DFT results

Formula & System & Theory & ⟨d⟩ of the stretching bonds [Å] \\
\hline
α-cristobalite SiO2(101) with 4.9 single silanols per nm² & band of the O-H stretch of hydrogen-bonded OH bonded to Si (the lower in wavenumber of 2 such; one mode per cell) at the reacting site before the step Zr-O-H* + HfCl4 → Zr-O-HfCl3* + HCl (earlier: ZrCl4 binds at O-H and loses Cl as HCl, then H2O replaces the grafted group's Cl with OH, releasing HCl (three times)), 1.6 nm² cell & DFT-PBEsol & 1.006 \\